| crystal | symmetry | theory | result |
|---|---|---|---|
| rhombohedral LiAgTa₂O₆ | R32 | MACE-MPA-0 (machine-learned potential) | Voigt–Reuss–Hill shear modulus 80.60 GPa; modulus of elasticity (Hill average) 206.6 GPa; maximum zone-centre phonon frequency ω_max of the modelled cell 891.5 cm⁻¹; Poisson's ratio (Voigt–Reuss–Hill average) 0.282; longitudinal sound velocity vl (polycrystalline) 5.738 km/s; polycrystalline shear wave velocity 3.162 km/s |
| trigonal FeCo₃Pd₂ | P3m1 | EAM (force field) | Voigt–Reuss–Hill shear modulus 54.84 GPa; modulus of elasticity (Hill average) 148.8 GPa; c11 251.9 GPa; c12 155.0 GPa; c13 114.7 GPa; c33 279.8 GPa |